vacancy-ordered double perovskite rubidium hexachlorozirconate, (110) face, terminated by half a layer of Cl, with Rb2ZrCl2 beneath / r2SCAN+rVV10 / outward relaxation of surface Cl atoms relative to the slab center: -0.04 Å
PtP2O6 (Pmna), vacancy on the Pt sublattice / r2SCAN with HSE06 band edges (remark: further charges may be stable) / (-/2-) thermodynamic transition level above the valence band edge: 1.92 eV / (-/2-) thermodynamic transition level below the conduction band edge: 2.47 eV
SrLa3Cr4O12 (Cm), (110) face, terminated by 2 O, with O and La2Cr2 beneath and, on the other side, terminated by 2 O, with O, SrLaCr2, O, 2 O, 2 O and O beneath / r2SCAN meta-GGA / mean surface excess energy per unit area: 1.46 J/m^2 / tensile surface stress averaged over both faces and all in-plane directions: 0.9 N/m
PZT 75/25 (I4mm), (100) face, Pb4O4-terminated, with Zr3TiO8 beneath, from the bulk band edges / HSE06 hybrid DFT / ionization potential: 5.64 eV
clinopyroxene CaZnGe2O6 / r2SCAN meta-GGA / E_above_hull: 10 meV atom⁻¹ / energy of cohesion: 4.99 eV atom⁻¹ / density: 4.82 g/cm3
CaCuP2O7 (P21/c), (001) surface, ending in O over Ca / r2SCAN meta-GGA / outward relaxation of surface O atoms relative to the slab center: -0.42 Å
MgNi2O4 (I4_1/a), (110) face, terminated by half a layer of Mg, with O beneath, from the bulk band edges / r2SCAN meta-GGA / ionization potential: 5.09 eV
Sn5TeSe4 (C2/m), (101) face, Sn5TeSe4-terminated, with Sn5TeSe4 beneath / r2SCAN+rVV10 / average surface stress (fxx + fyy)/2 (positive in tension): -0.2 N/m
Co2Pt3 (I4/mmm), (101) face, Co-terminated, with Pt beneath / r2SCAN meta-GGA / magnetization integrated within the sphere around each topmost Co atom: 2.24 μB / magnetization integrated within the sphere around each topmost Pt atom: 0.35 μB
LaSbS2Br2 (P2_1/c), substitutional Mg impurity at the La site, 4e (0.38, 0.62, 0.26) / r2SCAN+rVV10 with HSE06 band edges (remark: further charges may be stable) / (+/-) thermodynamic transition level above the valence band edge: 0.61 eV / (+/-) thermodynamic transition level below the conduction band edge: 2.38 eV
Hf2ON2 (P1), H interstitial defect, growth conditions most conducive to defect formation / r2SCAN with HSE06 band edges / defect formation energy of the +1 charge state for EF at the valence band edge: -1.00 eV / defect formation energy of the -1 charge state for EF at the valence band edge: 3.21 eV
paralaurionite (lead chloride hydroxide), vacancy on the Cl sublattice / DD-RSH-CAM (remark: further charges may be stable) / (+/-) thermodynamic transition level above the valence band edge: 3.95 eV / (+/-) thermodynamic transition level below the conduction band edge: 0.66 eV
CsCdP3O9 (Pnma), substitutional F impurity at the O site, 4c site (0.36, 0.25, 0.57) / HSE06 hybrid DFT / (+/-) thermodynamic transition level above the valence band edge: 4.26 eV / (+/-) thermodynamic transition level below the conduction band edge: 2.16 eV
Ni2V2O7 (P21/c), (100) surface, ending in O over O, from the bulk band edges / HSE06 hybrid DFT / ionization potential: 9.16 eV
LiGe2N3 (Cmc21), (100) surface, ending in N over Ge / r2SCAN meta-GGA / specific surface energy: 2.30 J/m^2
RuAsTe (P2_1/c), substitutional Sb impurity at the Te site / r2SCAN with HSE06 band edges / (0/-) thermodynamic transition level above the valence band edge: 0.04 eV / (0/-) thermodynamic transition level below the conduction band edge: 1.60 eV
Mn2CoGa (Imm2), neutral vacancy on the Co sublattice, under cobalt-rich conditions / r2SCAN meta-GGA / ΔEf: 1.27 eV
TiSn2O4 (P4_2/mbc), vacancy on the O sublattice, 8g site at (0.34, 0.84, 0.25) / DD-RSH-CAM (remark: further charges may be stable) / (2+/+) thermodynamic transition level above the valence band edge: 0.97 eV / (2+/+) thermodynamic transition level below the conduction band edge: 1.36 eV / (+/0) thermodynamic transition level above the valence band edge: 1.53 eV / (+/0) thermodynamic transition level below the conduction band edge: 0.80 eV
CsTbZnSe3 (Cmcm), vacancy on the Se sublattice, 8f site, fractional coordinates 0, 0.38, 0.56 / r2SCAN+rVV10 with HSE06 band edges (remark: further charges may be stable) / PL FWHM (300 K, electron capture, initial charge +1): 0.48 eV
Ba2CuWO6 (I4/mmm), (001) face, terminated by half a layer of Ba, with O beneath, from the bulk band edges / HSE06 hybrid DFT / ionization potential: 4.22 eV
Ag2SnGeS4 (Pmn2_1), substitutional Sb impurity at the Sn site, growth conditions most conducive to defect formation / r2SCAN with HSE06 band edges / E_form (EF at midgap): 0.72 eV
GeSb2Se4 (R-3m), (0001) face, Se-terminated, with Sb beneath, from the bulk band edges / r2SCAN+rVV10 / ionization potential: 4.99 eV
Al0.923B0.077As (F-43m), random alloy / r2SCAN meta-GGA / cell volume per atom: 22.1 Å^3/atom
cubic zinc monoselenide, vacancy-H pair (V_Se–H_i) / HSE06 hybrid DFT / defect magnetic moment μ in the q = +1 state: 0 μB / defect magnetic moment μ in the q = -1 state: 0 μB